Compound, Symmetry, Case, Functional, Remark, Result
atomic H adsorbed on Si-terminated Mo3Si(110) precovered with 14.8 F per nm², -, 1.35 nm² cell, rev-vdW-DF2, the surface itself rearranges; the layer rearranges into a lower form than its reference; may include a further rebuilding of the surface, Bader charge on the adsorbate (net) -0.34 e; adsorption-induced work function shift Δφ -0.04 eV; highest unscaled harmonic adsorbate frequency ω_max 1279 1/cm
"Ca/W co-substituted Hf0.5Zr0.5O2 (monoclinic, P21/c) with cation fractions of 3.12% and 3.12%, respectively", -, "relaxed lattice parameters and positions (zero stress), one Hf15Zr15CaWO64 SQS, no configurational averaging", r²SCAN+rVV10, -, mean BEC of Ca 2.54 e; mean BEC of Hf 5.20 e; mean BEC of Zr 5.26 e; mean BEC of W 6.76 e; mean BEC of O -2.60 e
amorphous In-Ga-Zn-O (In:Ga:Zn = 5:1:6), -, "O atom (neighbours Zn at 1.95 Å (which has 4 O), Zn at 1.97 Å (4 O), Zn at 1.97 Å (4 O), Zn at 2.13 Å (4 O); 2.77 Å from the defect) at interstitial H (charge -1; as H on metal; nearest metals Zn at 1.7 Å, Zn at 1.8 Å, Zn at 2.9 Å, Zn at 2.9 Å and In at 3.1 Å)", r2SCAN meta-GGA, "not checked against measurements; a learned potential made the glass; usually not the lowest form at this charge; without the cell's charged background, about 0.2 eV higher per unit of positive charge; with the core hole its sign may differ", "O 1s binding energy shift without final-state effects, relative to the O average in the defect-free film 0.07 eV; initial-state O 1s core-level shift (CLS) from the same atom's binding energy in the pristine structure -0.32 eV"
bare m-HfO2(-111) surface, -, "N atom (bonded to 2 C and Sn, and to Hf of the surface; one of 2 alike) of intact adsorbed Sn(NMe2)4, areal coverage of 0.76 per square nanometer", HSE06 ΔSCF on r²SCAN+rVV10 geometries, not checked against measurements, ΔBE(N 1s) relative to N bound to 2 C and Sn in TDMASn vapor -0.20 eV
amorphous In-Ga-Zn-O (In:Ga:Zn = 4:1:1), -, "O atom (bonded to 3 In and 1 Ga; 3.72 Å from the defect) at interstitial H (charge -1; as a hydroxyl; nearest metals In at 2.6 Å, In at 2.7 Å, In at 2.8 Å, Zn at 3.2 Å and In at 3.2 Å)", HSE06 on r²SCAN geometries, "such values missed their lab check; a learned potential made the glass; it may ionize in a larger cell; metals trap two of the electrons, and in HSE06 such forms are almost never as stable as charge +1", C_Q(¹⁷O) 2.05 MHz
zircon (ZrSiO4), -, "P_{Si}, net magnetization 1 μB (q = -2), 0 μB (q = -3), metastable geometry for q = -2", HSE06 + one-dimensional multiphonon theory, "it has rearranged away from the named sites; one charge is never the lowest (negative U); the repulsion is overstated; such values missed their lab check badly, and real capture can be far faster", "direct multiphonon electron capture cross-section at 300 K, charge state -2 4.6e-22 cm²; direct multiphonon electron capture cross-section at 150 K, charge state -2 3.6e-24 cm²; direct multiphonon electron capture cross-section at 450 K, charge state -2 4.3e-21 cm²; nonradiative electron capture coefficient at 300 K, direct multiphonon emission, for a center initially in charge state -2 2.6e-15 cm³/s; activation energy of the electron capture cross-section near 300 K, charge state -2 0.16 eV"
SiC, F-43m, "Ga on Si's site at the Si core of the 90° Shockley partial, Burgers vector 1/6⟨112⟩, line along ⟨110⟩, glide plane (111), core structure: glide set, with the double-period reconstruction, one defect per 12.3 Å of line", r2SCAN meta-GGA, not checked against measurements, "charge transition level ε(+1/0) at the dislocation core, relative to the bulk VBM 1.01 eV; charge transition level ε(0/-1) at the dislocation core, relative to the bulk VBM 1.01 eV; charge transition level ε(0/-1) in the bulk, relative to the VBM 0.17 eV"
pristine tungsten (110) substrate, -, "C atom (bonded to O and W; one of 3 alike) of intact adsorbed W(CO)6, areal coverage of 0.88 per square nanometer", r²SCAN ΔSCF on r²SCAN+rVV10 geometries, "its lab check passed, but had no case like this; partly dissociated, with a bond stretched by over 18%; at best metastable, as a reacted form is lower", "C 1s BE (vs. E_F, one-point calibration to experiment) 286.03 eV"
the (110) surface of rutile (P42/mnm) GeO2, -, "bare, lowest termination found", r²SCAN+rVV10, not checked against measurements, surface energy 1.46 J/m²
non-crystalline In-Ga oxide of metal composition In:Ga = 1:1, -, "O atom (bonded to 1 In and 2 Ga; 3.90 Å from the defect) at interstitial H (charge -1; as H on metal; nearest metals Ga at 1.5 Å, In at 2.3 Å, Ga at 3.2 Å, In at 3.3 Å and Ga at 3.3 Å)", HSE06 on r²SCAN geometries, such values missed their lab check; a learned potential made the glass; usually not the lowest form at this charge, C_Q(¹⁷O) 4.84 MHz
the reaction HCOOH* → HCO* + OH* on Ru(0001) precovered with 2.5 acac per nm², -, "1.59 nm² cell, acac: acetylacetonate", optB88-vdW//rev-vdW-DF2, the same calculation in rev-vdW-DF2 missed its lab check on clean surfaces' barriers; any barrier to entering the layer is left out, transition-state energy referenced to the vapor-phase reactant -0.68 eV
amorphous In-Ga-Zn oxide (In:Ga:Zn = 3:1:1), -, "O atom (bonded to 4 In; 3.26 Å from the defect) at interstitial H (charge +1; as a hydroxyl; nearest metals In at 2.6 Å, Ga at 2.7 Å, In at 2.7 Å, In at 2.9 Å and In at 3.0 Å)", HSE06 on r²SCAN geometries, such values missed their lab check; a learned potential made the glass, C_Q(¹⁷O) 2.59 MHz
m-ZrO2, -, "(C_{O}–Ge_{Zr}) defect complex, charge -1, spin 1/2, on the O site with 4 Zr at a mean 2.21 Å, about C1 symmetry, nucleus: O with 3 Zr at 2.08 to 2.15 Å, 2.61 Å from the atom with the most spin", HSE06 hybrid DFT, this charge is never the stable one, smallest-magnitude principal value of the ¹⁷O hyperfine tensor -12.6 MHz; ¹⁷O principal hyperfine coupling constant (middle by magnitude) -12.9 MHz; ¹⁷O principal hyperfine coupling constant (largest in magnitude) -46.1 MHz; core contribution to the ¹⁷O Fermi contact term 9.02 MHz
"hydroxylated hexagonal La2O3(0001), with 10.0 OH per nm²", -, "F atom (bonded to C; one of 6 alike) of intact adsorbed hexafluoroacetylacetone (enol), coverage 0.83 per nm²", PBEsol ΔSCF on r²SCAN+rVV10 geometries, "its lab check passed, but had no case like this; one of several forms of this termination; the surface is metastable, as it has a lower form; a bond of the surface opens; a little less sure, as it converged slowly", binding energy E_b of the fluorine 1s level with respect to the vacuum level of the surface without adsorbates (calibrated to one measured line) 691.98 eV
MgZn3Se4, No. 215, "Ge_{Mg}, chemically ordered alloy", r2SCAN meta-GGA, -, "distance between Ge and its nearest neighbor Se in the +2 charge state 2.41 Å; distance of the Ge atom from the lattice site, charge +2 0.01 Å; distance between Ge and its nearest neighbor Se in the 0 charge state 2.69 Å; distance of the Ge atom from the lattice site, charge 0 0.02 Å"
"initially bare Si(111), with adatoms and rest atoms (2×2), then modified (added H: 15.6 per nm²)", -, "recoil ejection of SiH3 from the surface, entire SiH3 fragment knocked perpendicularly away from the surface, initially held by 1 Si–Si bond with its Si atom 0.73 Å lower than the highest atom, lateral cell area 1.54 nm², 0 K", r2SCAN meta-GGA, Bader's method divides the host's own bonds unreliably, pre-recoil Bader charge Q_B of the Si that receives the kick 1.89 e; mean Bader charge on the bonded Si neighbors before the kick 0.62 e
reaction Ti(CH3CH(CH3)O)2* → Ti(CH3CH(CH2)O)(CH3CH(CH3)O)* + H* on Si/Ti-terminated Ti5Si3(0001), -, -, RPBE//rev-vdW-DF2, the program warned about an electronic state, forward activation barrier from the adsorbed reactant 0.85 eV
non-crystalline Ga-Zn oxide of metal composition Ga:Zn = 1:2, -, "O atom (bonded to 1 Ga and 3 Zn at 1.87 to 2.08 Å), defect-free quenched configuration #5", r²SCAN with semicore states, such values missed their lab check; a learned potential made the glass, C_Q(¹⁷O) -3.63 MHz
a shorted capacitor of tetragonal (P4mm) BaTiO3 (001) on SrO-ended SrRuO3(001) and under SrO-ended SrMoO3(001), -, "17 cation planes thick, ending in TiO2, cubic perovskite SrRuO3 and cubic perovskite SrMoO3 strained to fit the film, abrupt single-domain model, polarized away from the top interface, reached by spontaneous reversal from the opposite polarity, planes counted from the interface that the polarization points away from", r²SCAN+rVV10, not checked against measurements, mean QTAIM charge of the cations in cation plane 1 2.29 e; mean QTAIM charge of the cations in cation plane 2 1.56 e; mean QTAIM charge of the cations in cation plane 3 2.29 e; mean QTAIM charge of the cations in cation plane 4 1.56 e; mean QTAIM charge of the cations in cation plane 5 2.29 e; mean QTAIM charge of the cations in cation plane 6 1.56 e
Ia-3 In2O3 with 4.8×10²⁰ I atoms/cm³ occupying 1.04% of the O positions, -, "without spin-orbit coupling, periodic arrangement of neutral dopant atoms, undoped bulk r2SCAN cell dimensions", TASK on r²SCAN geometries, not checked against measurements, calculated band centre of the second-lowest impurity band in the band gap above the VBM 0.53 eV; calculated E_min − E_VBM of the second-lowest impurity band in the gap 0.52 eV; calculated highest energy of the second in-gap impurity band from the bottom above the top of the valence band 0.54 eV; filled fraction of the second-lowest in-gap dopant band 100 %; fraction on the iodine atom of the second-lowest impurity band in the gap 22 %; weight on atoms neighboring I of the second-lowest impurity band in the band gap 3 %
the reaction Ir(EtCp)(CO)2* → Ir(EtCp)(CO)* + CO* on Ir(111) precovered with 5.6 CO per nm², -, 1.61 nm² cell, RPBE//rev-vdW-DF2, any barrier to entering the layer is left out, transition-state energy referenced to the vapor-phase reactant 0.77 eV
non-crystalline WO3, -, "reaction W-O + NH3 → W-NH2 + H-O of one molecule with one W-O bond, scissile bond of 1.83 Å chosen to give a low-energy product, attacked W center 6-fold coordinated by O, departing O 2-fold by W with a bond angle of 112°", rev-vdW-DF2 on r²SCAN+rVV10 geometries, "not checked against measurements; a learned potential made the glass; other bonds change too; its cells are open ones, with large voids; the search is unsure in glasses with a metal", encounter complex energy relative to the infinitely separated molecule and glass -1.41 eV
a single Pd adatom on Mo(100), -, -, r²SCAN+rVV10, this method missed its lab check on metal adatoms; the slab's magnetism may be an artefact, adsorption energy relative to the free atom (negative = bound) -4.990 eV
alpha-Al2O3, -, "Zn_{Al}, total spin moment of 1 μB in the 0 charge state and 0 μB in the -1 charge state", DD-r²SCAN, such values missed their lab check, luminescence band width at 0 K for capture of an electron by the defect with charge 0 0.80 eV
"TiN(111), with a full layer of NH in the places of the next N", -, "surface N atom (bonded to 3 Ti, and to B of the adsorbate; 0.1 Å above the adsorbate-free surface's top heavy atom) beside the adsorbed product of the step N-H* + BCl3 → N-BCl2* + HCl, coverage 1.08 per nm²", r²SCAN on r²SCAN+rVV10 geometries, an idealized termination; the product may have lower forms, "atoms-in-molecules (AIM) charge on N in the ground state -1.91 e; net Bader charge of the core-ionized nitrogen atom, core-hole charge included -1.56 e"
non-crystalline Si3N4 with surface concentrations [NH2] = 4.3 nm⁻² and [NH] = 4.3 nm⁻², -, "etch step (*N)2(*NH)Si(NH2) + HF(g) + NH3(g) → (*N)2SiF(NH2)···*NH2 + NH3(g) (HF adding across the Si-N back bond (to *NH), with NH3 as the proton's relay), at the Si initially bonded to N at 1.71, 1.71, 1.81 and 1.85 Å, 1.16 nm² cell", transition-state theory on HSE06-D3(BJ)//r²SCAN+rVV10, "r2SCAN+rVV10 missed its lab check on barriers; a higher saddle may lie on the way; a lower path may exist; its edge-sharing tetrahedra may be unusually reactive; one patch of a glass that a learned potential made; one site of one small amorphous model; other bonds change too; the saddle covers only a later part of the step; the surface is metastable, as it has a lower form", log10 of the rate constant in s⁻¹ for passage from the adsorbed state through the TS at 25 °C -4.4; log10 of the rate constant in s⁻¹ for passage from the adsorbed state through the TS at 250 °C 2.8; log10 of the rate constant in s⁻¹ for passage from the adsorbed state through the TS at 600 °C 6.6
Ta5N6, P6_3/mcm, silver dopant on a nitrogen site, r2SCAN meta-GGA, not checked against measurements; the ideal crystal is unstable in this method, solution energy of Ag relative to bulk Ag and N2 5.14 eV
Si3N4 on polar GaN surfaces, -, "interstitial H (charge -1; 4.6 Å into the GaN from the interface at the N face (000-1) of GaN; nearest its centre are H at 0.0 Å, Ga at 1.8 Å and Ga at 1.9 Å) in a stack", PBEsol on HSE06 geometries, atoms' shifts narrowly missed their lab check; one small model of the interface, defect-induced initial-state Ga 2p binding-energy shift averaged over 3 atoms 2.7 Å from the defect center -0.34 eV; defect-induced initial-state Ga 2p binding-energy shift averaged over 3 atoms 3.7 Å from the defect center -0.43 eV; initial-state N 1s XPS shift produced by the defect at a single atomic site 3.8 Å from its center -0.41 eV
diffusion of the O interstitial or interstitialcy along the (10-11) twin boundary in WC-type TaN, -, -, DFT (PBEsol), not checked against measurements, "migration energy along [1-210] 3.47 eV; migration energy along [10-1-2] 3.47 eV; minimum migration barrier over directions, relative to the bulk value -0.13 eV; migration barrier in the easiest direction minus the bulk's, plus the segregation energy -3.35 eV"
reaction Ru(tmm)(CO)3* → Ru(tmm)(CO)2* + CO* on Al-terminated RuAl(100) precovered with 14.9 Al per nm², -, "1.61 nm² cell, tmm: trimethylenemethane", harmonic transition-state theory on rev-vdW-DF2, "this method missed its lab check on clean surfaces' barriers; the saddle has no imaginary mode on a rigid slab; the surface itself rearranges; the layer is metastable; may be too fast, as any rise to the separated fragments isn't counted", log10 of the reaction probability per gas-surface collision at 300 °C 0.0
wurtzite Zn0.67Mg0.33O with Ge on 4.17% of the cation sites and compensating vacancies on 4.17% of the cation sites, -, "stress-free, one quasi-random Zn28Mg16Ge2O48 cell", r²SCAN+rVV10, not checked against measurements, c-axis longitudinal acoustic velocity with piezoelectric stiffening 6.30 km/s
low-cristobalite SiO2(101) with 4.9 single silanol groups per square nanometre, -, "reaction O-Ti(C5H5)(NMe2)2* + O3 → O-Ti(NMe2)2(C5H5O3)* (oxidant's insertion; following O-H* + TiCp(NMe2)3 → O-Ti(C5H5)(NMe2)2* + HNMe2; the grafted Ti is bonded to one O of the surface), lateral cell area of 1.63 nm²", HSE06-D3(BJ)//r²SCAN+rVV10, not checked against measurements, "reaction energy with the separated reactants as the zero of energy, to the product -1.00 eV; energy of reaction from isolated reactants to product, at the best site identified -1.28 eV"